Simulation summary

| Compound | System | Theory | Remark | Result |
|---|---|---|---|---|
| bare (100) face of TiN | reaction [C4H9S]* + CCTBA → [C4H9S]Co2(CO)5(C6H10)* + CO (CCTBA = dicobalt hexacarbonyl tert-butylacetylene) at a full inhibitor layer of butanethiol (bound by BuSH → C4H9S* + ½ H2; 5.6 per nm²), less one molecule per cell,, supercell area of 1.78 nm² | rev-vdW-DF2//r²SCAN+rVV10 | not checked against measurements; a structure isn't fully relaxed; from a constrained structure, not a true saddle; its electronic state is in doubt; the reference layer relaxed to a lower form | barrier height measured from the adsorbed state 4.73 eV |
| amorphous HfO₂ with 6.7×10¹⁴ OH/cm² | reaction C2H3O2* + H2O → AcOH + OH* at a full inhibitor layer of acetic acid (bound by AcOH + OH* → C2H3O2* + H2O; 6.7 per nm²), supercell area of 1.19 nm² | rev-vdW-DF2//r²SCAN+rVV10 | r2SCAN+rVV10 missed its lab check on layers' densities and losses; a lower path may exist; an unconfirmed saddle; one patch of a glass that a learned potential made; the top comes before the co-reactant splits | barrier height measured from the adsorbed state 1.16 eV; transition-state level, with the zero of energy at the separated reactants 0.60 eV |